Computed values

At the DFT (r2SCAN) level, an O atom (bonded to 2 Ga; 3.40 Å from the defect) at an O vacancy (charge +2; the missing O was bonded to 1 In and 2 Ga; nearest metals Ga at 1.6 Å, Ga at 2.1 Å, In at 2.3 Å, In at 3.3 Å and Zn at 3.6 Å) in a-InGaZnO4 model prepared by cooling at 270 K/ps (remark: such values missed their lab check; a learned potential made the glass; includes a lasting rearrangement of the glass) shows a quadrupole coupling C_Q of ¹⁷O of -4.79 MHz and a field-gradient asymmetry η of 0.86.